First-principles data

hydroxylated (-111)-oriented monoclinic HfO2 surface with 2.3 × 10¹⁴ terminal and 2.3 × 10¹⁴ bridging OH per cm², band of the bend of OH bonded to two Hf (the highest in wavenumber of 4 such; one mode per cell) at the reacting site after the step O-H* + O-Hf(OH)3* → (O)2Hf(OH)2* + H2O (earlier: HfCl4 binds at O-H and loses Cl as HCl, then H2O replaces the grafted group's Cl with OH, releasing HCl (three times)), cell area 1.3 nm²
functional: PBEsol
remark: not checked against measurements; the product may have lower forms
IR intensity per cell from the dynamic dipole normal to the surface: 0.5 km/mol

tetragonal iridium dioxide (IrO2) [P42/mnm, no. 136], zinc diffusion by exchange with a vacancy, substitutional on the Ir site, paired with an Ir vacancy, chemical potentials limited by the elemental phases or spontaneous vacancy formation, competing compounds neglected
functional: PBEsol on r2SCAN geometries
remark: the same calculation in r2SCAN missed its lab check; a structure wasn't relaxed in its final electronic state; diffusion in real samples may be far faster
Ir-rich activation energy for diffusion via equilibrium vacancies: 7.11 eV
O-rich activation energy for diffusion via equilibrium vacancies: 4.46 eV

CH2 on Al/Cu-terminated η2-CuAl(001) (axis setting b < c < a)
functional: rev-vdW-DF2
remark: this method missed its lab check
ΔE_form (ref. CH4(g) and H2(g)): 0.68 eV

the aqueous cleavage of the Si-Si bond of Si(SiH3)F2-SiH3 (a cluster model of silicon) by HF2⁻, no further explicit waters, etchant at 1 mol/L, associative path
functional: LC-ωPBE-D3(BJ)/SMD//B3LYP-D4
remark: this method missed its lab check; no saddle was found, so a constrained structure stands in for it; in ωB97M-V/SMD it lies below a neighboring minimum, so is no barrier from that side; with so few waters the separated reactants lie too high, so the etchant seems too reactive
G(TS1) − G(separated reactants) for Si–F formation at 25 °C: 24.0 kJ/mol

4H-SiC [P63mc], Cl on C's site next to interstitial N, 4H polytype, charge -1, spin 1/2, on the hexagonal site of C, about Cs symmetry, nucleus: C with 4 Si at 1.86 to 1.90 Å, 2.91 Å from the atom with the most spin, mean of 2 alike
functional: PBEsol on HSE06 geometries
¹³C isotropic hyperfine parameter a_iso: 18.6 MHz
dipolar part of the ¹³C hyperfine interaction, (A∥ − A_iso)/2: 1.42 MHz
net spin within the atom's Voronoi cell: 0.027 electrons

amorphous In-Ga-Zn-O (In:Ga:Zn = 1:1:2), Ga atom (bonded to 4 O; 3.52 Å from the defect) at an O vacancy holding one H (charge +1; as H on metal; the missing O was bonded to 1 Ga and 2 Zn; nearest metals Ga at 1.9 Å, Zn at 1.9 Å, Zn at 2.5 Å, Ga at 3.3 Å and Zn at 3.4 Å)
functional: HSE06 on r2SCAN geometries
remark: such values missed their lab check; a learned potential made the glass
⁷¹Ga quadrupole coupling constant (C_Q): -21.7 MHz

a-InGaZnO4 (6.9 OH/nm²), C atom (in C8H19N2OW; bonded to N and 3 C; one of 2 alike) of the adsorbed product of the step O-W(NtBu)2(NMe2)* + H2O → O-W(NtBu)2(OH)* + HNMe2 (earlier: W(NtBu)2(NMe2)2 binds at O-H and loses NMe2 as HNMe2), coverage 0.86 × 10¹⁴ cm⁻²
functional: r2SCAN+rVV10
remark: one small patch, and a learned potential made the glass; the surface is metastable, as it has a lower form; the product may have lower forms
bond distance R(C–N): 1.48 Å
C-C bond distance: 1.53 Å
vertical position with respect to the top non-H surface atom prior to adsorption: 2.1 Å

bare buckled-dimer Ge(100)-p(2×2) surface, band of the rock of CH3 bonded to N (mixed with the antisymmetric deformation of CH3 bonded to N; the highest in wavenumber of 3 such; 4 modes per cell) at the reacting site after the step Hf(NMe2)4 → Hf(NMe2)3* + NMe2*, cell area 1.3 nm²
functional: rev-vdW-DF2
remark: not checked against measurements; the product may have lower forms
IR intensity per cell from the dynamic dipole normal to the surface: 15 km/mol

clean Ir(111) surface, band of the in-plane vibration of H bonded to three Ir (the higher in wavenumber of 2 such; one mode per cell) at the reacting site after the step SiHMe3 → SiMe3* + H*, cell area 1.0 nm²
functional: r2SCAN+rVV10
remark: such values missed their lab check in r2SCAN+rVV10; the product may have lower forms
harmonic wavenumber: 745 1/cm
harmonic wavenumber ν̃ of the deuterated analogue (D instead of H): 526 1/cm

amorphous In-Ga-Zn-O (In:Ga:Zn = 5:1:6), O atom (bonded to 2 In and 1 Zn; 3.71 Å from the defect) at an O vacancy (charge 0; the missing O was bonded to 1 In and 3 Zn; nearest metals In at 1.8 Å, Zn at 1.9 Å, Zn at 2.1 Å, Zn at 2.7 Å and Zn at 3.7 Å)
functional: r2SCAN
remark: such values missed their lab check; a learned potential made the glass; the sign means little, as η is near 1
nuclear quadrupole coupling constant C_Q of ¹⁷O: -4.66 MHz
η (EFG): 0.92

Si(001)-(2×1):H surface (termination intact outside the sites involved), band of the symmetric As-H stretch of AsH2 bonded to Ge (one mode per cell) at the reacting site after the step AsH3(g) → AsH2* + H* (at the two atoms of one dimer (bare Ge and bare Ge)), cell area 2.4 nm²
functional: r2SCAN+rVV10
remark: not checked against measurements; the product may have lower forms
IR intensity per cell from the dynamic dipole normal to the surface: 0.0 km/mol

Re at the Σ3 (112)[1-10] symmetric tilt grain boundary in fcc Cu, one solute atom per 0.63 nm²
functional: PBEsol
remark: the same calculation in r2SCAN missed its lab check
impurity segregation energy from substitutional solution in bulk copper, energetically most favourable site (negative if bound): -0.16 eV